Calculated properties

## Mn2Cd2SSe3 [P1, #1], uniaxially strained by +1.2% along [001]
DFT-r2SCAN results
longest distance from S to its first shell of neighbours: 2.561 Å
mean transverse strain: -0.436 %

## Cu2CdSiS4 [Pmn21], -0.75% biaxial strain in the (010) plane
DFT-HSE06 results
longest distance from S to its first shell of neighbours: 2.554 Å
strain normal to the (010) plane: 0.731 %

## C28H26N4S4 [P-1, #2], under 4.5 GPa pressure
r2SCAN+D3(BJ) results
longest distance from S to its first shell of neighbours: 1.745 Å
change in volume: -18.16 %

## C18H10S4 [P-1, #2], under 8 GPa pressure
r2SCAN+D3(BJ) results
longest distance from S to its first shell of neighbours: 1.741 Å
change in volume: -24.40 %

## S [C2/c], at 3 GPa
HSE06+D3 results
longest distance from S to its first shell of neighbours: 2.125 Å
change in volume: -20.17 %

## C2N2S3 [Pnma, #62], under 2 GPa pressure
HSE06+D3 results
longest distance from S to its first shell of neighbours: 2.044 Å
change in volume: -14.60 %

## Pt2TaS4Te2 [C2/m, #12], under biaxial strain of +1.5% in the (001) plane
DFT-r2SCAN results
longest distance from S to its first shell of neighbours: 2.451 Å
strain normal to the (001) plane: -1.530 %

## C14H12O8S4 [P-1, #2], uniaxially strained by -0.5% along [001]
r2SCAN+D3(BJ) results
longest distance from S to its first shell of neighbours: 1.759 Å

## C10H4Cl5NO2S [P-1, #2], uniaxially strained by -3% along [001]
r2SCAN+D3(BJ) results
longest distance from S to its first shell of neighbours: 1.775 Å
mean transverse strain: 1.351 %

## TeSO4 [C2/c, #15], under 2 GPa pressure
HSE06+D3 results
longest distance from S to its first shell of neighbours: 1.431 Å
change in volume: -14.50 %

## Nb2TaHfS8 [C2/m, #12], under biaxial strain of +1% in the (100) plane
r2SCAN+D3(BJ) results
longest distance from S to its first shell of neighbours: 2.559 Å
strain normal to the (100) plane: -0.496 %

## C16H10HgN4S4 [C2], at 3 GPa
HSE06+D3 results
longest distance from S to its first shell of neighbours: 1.716 Å
change in volume: -16.64 %

## CuS2C2O6F6 [P-1, #2], uniaxially strained by -1% along [010]
r2SCAN+D3(BJ) results
longest distance from S to its first shell of neighbours: 1.461 Å
mean transverse strain: 0.190 %

## KRbH2S2O6 [P1, #1], uniaxially strained by +1.5% along [001]
DFT-HSE06 results
longest distance from S to its first shell of neighbours: 1.624 Å
mean transverse strain: -0.346 %

## Cd2Pb2SSe3 [Cm, #8], under 3 GPa pressure
DFT-HSE06 results
longest distance from S to its first shell of neighbours: 2.960 Å
change in volume: -4.333 %

## C22H24S2 [P-1, #2], under 1 GPa pressure
HSE06+D3 results
longest distance from S to its first shell of neighbours: 1.733 Å
change in volume: -7.176 %